Simulation summary

Crystal & Method & Remark & Diffusion barrier of the S_CuV_Cu pair along [310] [eV] & Migration energy of the S interstitial or interstitialcy along [310] [eV] & Migration energy of the S interstitial or interstitialcy along [-130] [eV] \\
\hline
grain-boundary diffusion of S in the fcc Cu Σ5 (001) twist boundary & RPBE & the same calculation in r2SCAN missed its lab check; may depend on the cell's width & 0.55 & 0.37 & 0.37 \\